Calculated properties

Cl at the Σ = 9 (221)[1-10] symmetric tilt grain boundary in fcc Ir (occupying Ir lattice sites, 2.25 solutes per nm²) was studied in DFT (r2SCAN), where its closest Cl-Ir approach equals 2.37 Å, its Bader charge of the Cl solute equals -0.32 e and its change in grain boundary normal expansion with respect to the clean boundary equals 0.04 Å.